First-principles data

According to r2SCAN+rVV10, an adsorbed iridium cluster of 6 atoms on clean TiC(100) (most stable three-dimensional or standing geometry) has a shortest Ir-Ir distance within the cluster of 2.43 Å, a shortest distance to a surface C atom of 1.91 Å, a net Bader charge on the cluster of -1.02 e, a net Hirshfeld spin moment on the cluster of 1.2 μB and an adhesion energy against the free cluster frozen in this shape (positive if bound) of 15.51 eV.

According to r2SCAN+rVV10, a free-standing (110) film of 3 cation layers cut from non-polar orthorhombic (Pbcn) Hf0.5Zr0.5O2 (indexed on a 5.0 × 5.7 × 5.2 Å cell, Hf and Zr in alternate planes, bare) (remark: this method missed its lab check) has a change from the bulk in the spacing between cation layers 1 and 2 (counted from the surface, mean of both faces) of -0.7 %.

According to PBE0-D3(BJ)/SMD//B3LYP-D4, the aqueous oxidation of the Si-H bond of Si(OSiH3)(SiH3)2-H (a cluster model of silicon's native oxide) by peracetic acid (3 further explicit waters, etchant at 1 mol/L, multistep oxidation) (remark: this method missed its lab check) has a Gibbs energy of the reactant complex relative to the separated reactants (25 °C) of 25.3 kJ/mol, a Gibbs energy of the first transition state relative to the separated reactants (Si-O forms and 2 H transfers, 25 °C) of 63.7 kJ/mol, a Gibbs energy of the intermediate relative to the separated reactants (adduct, 25 °C) of 54.0 kJ/mol, a Gibbs energy of the second transition state relative to the separated reactants (H-O forms, Si-H breaks, O-O breaks and H transfer, 25 °C) of 92.2 kJ/mol and a Gibbs energy of the product complex relative to the separated reactants (25 °C) of -412.3 kJ/mol.

At the PBEsol ΔSCF on r2SCAN+rVV10 geometries level, a C atom (in C2H4O2; bonded to 2 O and C, and to Ge of the surface) of reacted acetic acid (inserted into a surface Ge-Si bond) on Si₀.₅Ge₀.₅(100) with OH and H coadsorbed at the Si and Ge sites, respectively, of every dimer, on alternate sides of the row (surface concentration Γ = 0.82 nm⁻²) (remark: one random arrangement of the alloy; other products may be lower) shows a core-level C 1s binding energy (from the vacuum level of the adsorbate-free surface, calibrated to one measured line) of 291.80 eV.

According to r²SCAN, the Nb grain boundary (bcc, Σ25, symmetric tilt, rotation axis [001], plane (430)) (remark: not checked against measurements; the work of separation may be too high; may not be converged; may depend on the cell's size) has a work of separation of 3.91 J/m².

According to HSE06 on r2SCAN+rVV10 geometries, monoclinic P21/c ZrO₂ (epitaxially strained to the (001) plane of the polar phase at -1% biaxial strain, in its own lowest-energy orientation) (remark: not checked against measurements) has a highest filled level relative to the polar Pca21 film's (aligned at the anions) of -0.10 eV and a lowest empty level relative to the polar Pca21 film's (aligned at the anions) of -0.28 eV.

According to r2SCAN+rVV10 with PBEsol's Born charges and ε∞, a superlattice of alternating (110) layers of rock-salt SrO and BaO (1 and 1 cation planes in turn, stress-free, space group P4mm, pseudocubic axes a ≤ b, single domain at 0 K and fixed strain) (remark: not checked against measurements; functionals disagree on how polar it is; the cell is polar, so this may be a frozen ferroelectric's response) has a mean static permittivity of 127, a static permittivity normal to the layers of 51.4, a static permittivity along a of 51.4, a static permittivity along b of 51.4 and a static permittivity along c of 277.

At the r2SCAN on PBEsol geometries level, randomly distributed Ru vacancies in RuAl [Pm-3m, no. 221] (c = 2.8/100 per lattice site, or 6% relative to Ru sites only) shows a rough share of the projected density of states at the Fermi level (on Ru) of 100 % and a rough share of the projected density of states at the Fermi level (on Al) of 0.0 %.

According to PBE0-D3(BJ)//ωB97X-D3(BJ), the gas-phase dissociative ionization e⁻ + SiFI3 → SiFI2⁺ + I + 2 e⁻ (remark: not checked against measurements) has a thermochemical threshold energy at 0 K of 10.60 eV.

At the r2SCAN on HSE06 geometries level, Pt on the Si site in β-Si₃N₄ (charge state -1, total spin 1/2, approximate point group C1) shows a net spin on all the N atoms of 0.42 electrons, a net spin on all the Pt atoms of 0.53 electrons and a net spin on all the Si atoms of 0.06 electrons.

At the r2SCAN+rVV10//rev-vdW-DF2 level, the sublimation Au2(C10H17N2)2(s) → Au2(C10H17N2)2(g) (C10H17N2 has SMILES CC1(C)CC2CC(C)(C)[N-]C2=N1) (Pbca molecular crystal, 4 f.u. per primitive cell) (remark: the same calculation in rev-vdW-DF2 missed its lab check on differences between like compounds) shows a static sublimation energy (no vibrations) of 169.2 kJ/mol and a sublimation enthalpy at 298 K (estimated as the static energy minus 2RT) of 164.2 kJ/mol.

According to r2SCAN molecular dynamics, one impact of a neutral 25 eV He atom on uncovered W(100) substrate (normal incidence, impact parameters 1.46 and 1.59 Å to two top-layer W atoms, slab at 0 K, depth measured from the topmost host atom, positive inward) (remark: one trajectory, not a mean) has a gain in potential energy (at 0.4 fs) of 0.06 eV, a gain in potential energy (at 2.3 fs) of 0.22 eV, a gain in potential energy (at 4.1 fs) of 0.62 eV, a gain in potential energy (at 6.1 fs) of 1.63 eV, a gain in potential energy (at 8 fs) of 4.34 eV and a gain in potential energy (at 10.2 fs) of 7.32 eV.

According to PBE0-D3(BJ)//ωB97X-D3(BJ), gaseous HfCl(NMe2)2 (name: chlorobis(dimethylamido)hafnium) (remark: not checked against measurements) has a vertical ionization energy of 6.17 eV, an adiabatic ionization energy of 5.97 eV, a vertical electron affinity of 0.29 eV, an adiabatic electron affinity of 0.35 eV and an anion vertical detachment energy of 0.52 eV.

According to PBEsol on HSE06 geometries, a vacancy of Si next to a vacancy of Si in diamond cubic Si [Fd-3m] (charge -1, spin 1/2, about Cs symmetry, nucleus: Si with 3 Si at 2.34 to 2.35 Å, with the most spin) (remark: the ground state is unsure; may not be the lowest state of this charge; another electronic state than HSE06's; may be spin-contaminated; not the lowest state that a search found) has a net spin on the atom (in its Voronoi cell) of 0.016 electrons.

According to HSE06 on r2SCAN geometries, a Zn atom (bonded to 4 O; 2.85 Å from the defect) at an O vacancy (charge 0; the missing O was bonded to 1 In and 2 Zn; nearest metals In at 1.8 Å, Zn at 1.8 Å, Zn at 2.2 Å, Zn at 2.8 Å and In at 3.4 Å) in amorphous In-Ga-Zn oxide (In:Ga:Zn = 1:1:2) (remark: such values missed their lab check; a learned potential made the glass; the sign means little, as η is near 1) has a quadrupole coupling C_Q of ⁶⁷Zn of 11.4 MHz.

At the HSE06 level, Te-doped tetragonal HfO₂ (P42/nmc) with 6.25% of the cation sites substituted (no applied stress, one SQS realization with cell contents Hf₃₀Te₂O₆₄) (remark: not checked against measurements; the tetragonal cell is distorted, and is tetragonal only on average) shows a calculated band gap (counting any defect levels) of 5.02 eV.

At the PBEsol (partly with r2SCAN force constants) + T-matrix and Boltzmann transport level, Sc on the Al site in α-Al₂O₃ (neutral defects at 1e20 cm⁻³) (remark: the same calculation in r2SCAN missed its lab check) shows a mean phonon-defect scattering rate from the mass change alone (2 THz) of 0.038 ns⁻¹, a mean phonon-defect scattering rate from the mass change alone (3 THz) of 0.23 ns⁻¹, a mean phonon-defect scattering rate from the mass change alone (4 THz) of 0.93 ns⁻¹, a mean phonon-defect scattering rate from the mass change alone (6 THz) of 13 ns⁻¹, a mean phonon-defect scattering rate from the mass change alone (8 THz) of 39 ns⁻¹ and a mean phonon-defect scattering rate from the mass change alone (12 THz) of 22 ns⁻¹.

At the rev-vdW-DF2//r2SCAN+rVV10 level, the removal of one surface atom as SiF3(g) on 4H-SiC(0001), with one H on each top Si atom, after adsorbing 6.1 HF per nm² (periodic surface cell, 0.98 nm² in area) (remark: not checked against measurements; a rebuilt layer, which a real surface needn't reach; an upper bound; on the hexagonally stacked one of this polytype's two terraces) shows a removal energy (at the easiest site found, with any ligands taken from the surface) of 3.28 eV.

At the GGA-PBEsol level, polar orthorhombic (space group No. 29) Hf₀.₅Zr₀.₅O₂ co-substituted with La (3.12% of cation sites) and Sc (3.12% of cation sites) plus compensating O-site vacancies (1.56% of O sites) (stress-free, single Hf₁₅Zr₁₅LaScO₆₃ special quasirandom structure, collective polarization reversal through the Pbcm intermediate with oxygen crossing the cation planes) (remark: the same calculation in r2SCAN+rVV10 missed its lab check; real films switch at far lower fields) shows an intrinsic coercive field from the path's steepest slope (forward) of 16.5 MV/cm and an intrinsic coercive field from the path's steepest slope (backward) of 16.9 MV/cm.

At the r2SCAN-D4//ωB97X-D3(BJ) level, the gas-phase dissociative ionization e⁻ + Rh(NH2)(chd) → Rh(chd) + NH2⁺ + 2 e⁻ (chd: 1,3-cyclohexadiene) (remark: not checked against measurements) shows a thermochemical threshold energy at 0 K of 14.73 eV.

According to PBE0-D3(BJ)//ωB97X-D3(BJ), dissociative electron attachment to gas-phase V(O)H₂ yielding VH₂⁻ + O (remark: not checked against measurements) has a thermochemical threshold energy at 0 K of 5.24 eV.

According to PBE0-D3(BJ)//ωB97X-D3(BJ), the gas-phase ion-pair formation e⁻ + Ta(NtBu)(NH2)3 → Ta(NH2)3⁺ + NtBu⁻ + e⁻ (remark: not checked against measurements) has a thermochemical threshold energy at 0 K of 11.34 eV.

According to B2GP-PLYP-D3(BJ)//ωB97X-D3(BJ), the gas-phase ion-pair formation e⁻ + BHMe2 → BHMe⁺ + CH3⁻ + e⁻ (remark: not checked against measurements) has a thermochemical threshold energy at 0 K of 11.35 eV.

According to r2SCAN+rVV10, the otherwise clean, siloxane-terminated (0001) surface of α-quartz SiO₂ at an adsorbed HBr coverage of 7.0 nm⁻² (periodic surface cell, 1.44 nm² in area) (remark: a rebuilt layer, which a real surface needn't reach; from a provisional projection) has a mean ICOHP of the intact back bonds to O before the modification (surface Si bonded to 1 Br of the added atoms) of -9.15 eV and a mean ICOHP of the intact back bonds to O after the modification (surface Si bonded to 1 Br of the added atoms) of -8.84 eV.